RPBE//rev-vdW-DF2 gives the AlCl2* → AlCl* + Cl* step on Al-terminated D0₂₃-ZrAl3(110) (remark: this method puts whole depositions too far uphill) a reaction energy (each species adsorbed separately) of 0.02 eV.

r²SCAN+rVV10//rev-vdW-DF2 gives the reaction tmm* → CH2C(CH)CH2* + H* on Al-terminated NiAl(100) (tmm: trimethylenemethane) (remark: not checked against measurements) a reaction energy (each species adsorbed separately) of -0.16 eV.

r²SCAN+rVV10//rev-vdW-DF2 predicts that the reaction TaBr* → Ta* + Br* on Si-terminated TaSi2(10-12) precovered with 15.7 Si per nm² (1.53 nm² cell) (remark: this method puts whole depositions too far uphill; the surface itself rearranges; the layer rearranges into a lower form than its reference; an adsorbed state may be short-lived; the layer has a lower arrangement that the search missed; the layer is metastable) has a reaction energy (each species adsorbed separately) of 0.90 eV.

rev-vdW-DF2//r²SCAN+rVV10 gives the etch step (*Ge)GeH3 → *GeH + GeH2(g) (GeH2 leaving) on slab of Ge(111) whose top-layer atoms are each capped with one H (1.25 nm² surface cell) (remark: r2SCAN+rVV10 missed its lab check on desorption) a reaction energy (to the separated products) of 2.20 eV.

r²SCAN+rVV10//rev-vdW-DF2 predicts that Mo(cyclo[CCHCHCHCHCH])(a) → Mo(a) + cyclo[CCHCHCHCHCH](a) on the Mo(321) facet precovered by C at 7.2 per nm² (surface cell area 1.11 nm²) (remark: this method puts whole depositions too far uphill; the surface itself rearranges; the layer rearranges into a higher form than its reference, and a lower one may exist) has a reaction energy (each species adsorbed separately) of 0.03 eV.

ωB97M-V//r²SCAN+rVV10 gives the etch step (*Si)3SiCl + Br2(g) → (*Si)2SiBrCl + *SiBr (Br2 breaking the Si-Si back bond) on Si(111) whose top-layer Si atoms each carry one Cl (1.15 nm² surface cell) (remark: not checked against measurements; a ligand bridges two atoms, which the equation doesn't show; other bonds change too) a reaction energy (from the separated reactants to the product) of 2.52 eV.

rev-vdW-DF2 on r²SCAN+rVV10 geometries gives the reaction Hf-O + H2 → Hf-H + H-O of one molecule with one Hf-O bond in non-crystalline La2Hf2O7 (at one 2.15 Å bond picked for a low transition state and for a low product, with the attacked Hf bonded to 6 O, and the leaving O to 2 Hf and 2 La at angles of 90°, 123° and 126° to the bond) (remark: the same calculation in r2SCAN+rVV10 missed its lab check on reaction energies; a learned potential made the glass; other bonds change too; the search is unsure in glasses with a metal; the energy may include a settling of the glass) a reaction energy (from the free gas and the empty glass, negative if favourable) of 0.09 eV.

HSE06-D3(BJ)//r²SCAN+rVV10 with a ωB97M-V cluster correction gives the reaction O-H* + O-SnMe(NMe2)2* → (O)2SnMe(NMe2)* + HNMe2 (later ligand exchange; following O-H* + SnMe(NMe2)3 → O-SnMe(NMe2)2* + HNMe2; the grafted Sn is bonded to one O of the surface) on a-SiO2 slab with a surface OH concentration of 4.1 per nm² (1.45 nm² supercell) (remark: not checked against measurements; one patch of a glass that a learned potential made) a reaction energy (to the separated products) of 0.58 eV, a reaction energy (to the adsorbed products, before desorption) of -0.43 eV and a desorption energy of the gaseous product of 1.01 eV.

r²SCAN+rVV10//rev-vdW-DF2 gives the reaction Si3H8* → SiH3SiH2SiH2* + H* on Ru/Si-terminated CsCl-type RuSi(110) precovered with 6.2 CO per nm² (0.97 nm² cell) (remark: not checked against measurements; it may split as it lands) a reaction energy (each species adsorbed separately) of -0.48 eV.

RPBE//rev-vdW-DF2 gives the reaction Ti(CH3CH(CH3)O)* → Ti(CH3C(CH3)O)* + H* on Si/Ti-terminated Ti5Si3(0001) (remark: this method puts whole depositions too far uphill; the program warned about an electronic state) a reaction energy (each species adsorbed separately) of -0.48 eV.

r²SCAN+rVV10//rev-vdW-DF2 gives CH3CH2I* → CH3CHI* + H* on Ir(111) already carrying 7.8 × 10¹⁴ CO/cm² (surface cell area 1.03 nm²) (remark: not checked against measurements; the layer rearranges into a higher form than its reference, and a lower one may exist; an adsorbed state may be short-lived) a reaction energy (each species adsorbed separately) of 0.24 eV.

rev-vdW-DF2 predicts that the reaction MoH* → Mo* + H* on Mo/Si-terminated tetragonal MoSi2(110) (remark: this method puts whole depositions too far uphill) has a reaction energy (each species adsorbed separately) of 0.31 eV.

HSE06-D3(BJ)//r²SCAN+rVV10 gives the reaction O-H* + AlMe2(OiPr) → O-AlMe(OiPr)* + CH4 (first ligand exchange) on hydroxylated monoclinic ZrO2 (-111) with terminal OH, bridging OH and H2O densities of 2.3, 2.3 and 2.3 nm⁻² respectively (1.33 nm² surface cell) (remark: not checked against measurements) a reaction energy (from the separated reactants to the separated products) of -4.02 eV, a reaction energy (from the separated reactants to the separated products, at the best site found) of -4.05 eV, a reaction energy (from the separated reactants to the adsorbed products, before desorption) of -4.30 eV and a desorption energy of the gaseous product of 0.28 eV.

r²SCAN+rVV10//rev-vdW-DF2 gives the surface reaction SiH2I2(ads) → SiH2I(ads) + I(ads) on Co/Si-terminated CoSi(100) initially covered with CH2CHCH2 at 3.4 per nm² (surface cell area 1.17 nm²) (remark: not checked against measurements; the layer rearranges into a higher form than its reference, and a lower one may exist; it may split as it lands; the slab's lower magnetic state isn't used) a reaction energy (each species adsorbed separately) of -1.04 eV.

rev-vdW-DF2 gives the surface step SiH2N(C(CH3)(NCH3))(CH3)* → SiHN(C(CH3)(NCH3))(CH3)* + H* on the Ni/Si-terminated NiSi(010) surface (axes b < a < c) (remark: not checked against measurements) a reaction energy (each species adsorbed separately) of -0.29 eV.

r²SCAN+rVV10//rev-vdW-DF2 gives the elementary step Mo(N(CH3)2)4(NH2)* → Mo(N(CH3)2)4* + NH2* on the Mo/N-terminated β-Mo2N(001) surface (remark: this method puts whole depositions too far uphill; may include the slab's own magnetism) a reaction energy (each species adsorbed separately) of 0.20 eV.